Calculations on CrIr3 in Pm-3m with PBEsol yield a mean density of states in a window of roughly ±0.2 eV centred on EF of 0.704 states/eV per atom, a mean carrier speed at the Fermi energy of 5.863 10⁵ m/s, an electron spin polarization in an energy window around EF of 40.30 % and a largest on-site spin moment of 1.600 μ_B.